First-principles data

## InSb in Cmcm, In-site Mn (site 1 of 2), 16.7% Mn
PBEsol results
remark: doubtful: it relaxed to a cell whose proportions differ from the given one's by over 8%
density of states N(E) averaged over approximately EF ± 0.4 eV: 0.440 states/eV per atom
DOS spin polarization near EF: -2.88 %
total magnetization of the cell: 4.037 Bohr magnetons
largest on-site spin moment: 4.090 Bohr magnetons

## Sn6GeSi5 in P3m1, neutral Sn vacancy (site 5 of 6), 36-atom cell, from the pure elements
MS2 results
remark: doubtful: it includes the strain energy of another functional's geometry
formation energy E_f: 3.73 eV

## Co₂Ag₃Cu in P3m1
PBEsol results
heat of formation: 0.33 eV/atom

## Sn3Ge5 in P-4m2
r2SCAN results
lattice constant a: 4.255 Å
c lattice constant: 12.05 Å

## La₂Pt₅Zn₅ in Pmmm, neutral vacancy on the Pt sublattice (next to 4 Pt and 4 Zn), 24-atom cell
r2SCAN results
density of states N(E) averaged over approximately EF ± 0.4 eV: 0.428 states/eV per atom

## YSc₅S₆(010) surface in C2/m, 5.5 Å film
HSE06 results
WF: 2.75 eV

## InP in P42/mnm, (001) surface, 18.7 Å film
vdW-DF3-opt2 results
remark: doubtful: it includes the strain energy of another functional's geometry
E_surf: 0.72 J/m2
experiment: InP (F-43m): surface energy 0.86 J/m² (single crystal, (110) face, indentation bend fracture)

## Hf₅NbIn₂ in C2/m, In-site Zn, 1 in 8
r2SCAN results
energy of substitution: 0.42 eV

## In₂AlSb₃(010) surface in Cm, 11.5 Å film
r2SCAN results
density of states N(E) averaged over approximately EF ± 0.2 eV: 0.403 states/eV per atom

## Co₃AgCu₂(11-20) surface in P3m1, 6.4 Å film
optB88-vdW results
WF: 4.26 eV

## Pd₃Ni(0001) surface in P6₃/mmc, 6.6 Å film
PBEsol results
density of states N(E) averaged over approximately EF ± 0.2 eV: 1.819 states/eV per atom
DOS spin polarization near EF: -70.18 %
largest on-site spin moment: 1.035 Bohr magnetons

## stannite Cu₂ZnGeSe₄, Cu-site Co, 1 in 8
vdW-DF2 results
remark: doubtful: the moment doesn't fit the electron count, so bands are partly filled on this k-mesh
calculated E_gap (HOMO-LUMO): 0.000 eV

## BaSrUNiO₆ in F-43m
PBEsol results
remark: doubtful
heat of formation: -2.65 eV/atom

## LaYCu₂Hf₄N₈ in Amm2
r2SCAN results
electron effective mass m*: 0.60 m_0

## Sc₃ZrO in Pm-3m, neutral vacancy on the O sublattice, 35-atom cell, from the pure elements
PBEsol results
formation energy E_f: 5.65 eV

## Li2In4Bi2Se3S in C2
r2SCAN results
calculated density: 5.466 g/cm3
mean NN distance: 2.604 Å
lattice constant a: 6.265 Å
unit-cell edge length b: 17.96 Å
c lattice constant: 6.265 Å
lattice angle β of the conventional cell: 90.29 °

## Rh₃NiAl₆(11-20) surface in P3m1, 4.1 Å film
PBEsol results
calculated VBM–CBM gap: 0.00 eV

## Sc₄CN(010) surface in C2/m, 6.5 Å film
r²SCAN+D3(BJ) results
density of states N(E) averaged over approximately EF ± 0.2 eV: 0.911 states/eV per atom

## Zr₂TaSi₂ in P4/mbm, Si-site Bi, 25% Bi
BEEF-vdW results
remark: doubtful: the average over energy may be far from the value at the Fermi level itself, and can even change the other way
density of states N(E) averaged over approximately EF ± 0.4 eV: 0.465 states/eV per atom

## Ba₂YbBiO₆ in R-3, neutral H in an interstitial position, 30-atom cell, from the pure elements
MACE-MPA-0 (machine-learned potential) results
formation energy E_f: -1.99 eV

## AuInTe₂(100) surface in P2₁, 20.5 Å film
LDA (VWN) results
remark: doubtful: it includes the strain energy of another functional's geometry
E_surf: 0.17 J/m2

## Mg6Y2Zr in P6/mmm, (11-20) surface, 8.9 Å film
LDA results
remark: doubtful: it includes the strain energy of another functional's geometry
E_surf: 1.01 J/m2

## BiAsSe₃ in R3m, sheet, 2 layers
HISS results
calculated direct band gap: 1.142 eV

## La3Pd2CuIn3 in P-62m
PET-OMAD-S (machine-learned potential) results
mean atomic volume: 22.9 A^3/atom